We ran r²SCAN+SOC on the (110) surface of B1 InAs (12.0 Å thin film) and found that its density of states within about 0.2 eV of the Fermi level is 0.465 states/eV per atom.

When WTe2 in P-6m2 is calculated with HISS, the computed band gap is 1.42 eV. Experimentally, WTe2 (1T', 6-layer polytype) has a band gap of 0.06 eV (quantum spin Hall monolayer on bilayer graphene/6H-SiC, ARPES).

We ran HSE06 on a (100) thin film of Ir2CoNi (thickness t ≈ 7 Å) and found that its computed band gap is 0.00 eV.

We ran r²SCAN on V_Ge^{0} in NiGe2 in Fm-3m (periodic cell with 24 atoms) and found that its mean outward shift of the defect site's first shell of neighbours is 0.052 Å and its largest shift of a host atom is 0.098 Å.

When Fe_Co in Ti2MnRh2CoAl2 in P-4m2 (1 out of 4) is calculated with r²SCAN, the substitution energy is 0.64 eV.

We ran r²SCAN+SOC on the (001) surface of Pd5Au2Zn2 in C2/m (11.3 Å thin film) and found that its work function is 5.02 eV.

When CaCu3O4 in Cmmm is calculated with r²SCAN, the formation energy is -1.33 eV per atom.

When PtAuGa2 in Pmc21 is calculated with r²SCAN+SOC (remark: doubtful: it includes the strain energy of another functional's geometry), the formation energy is -0.47 eV per atom.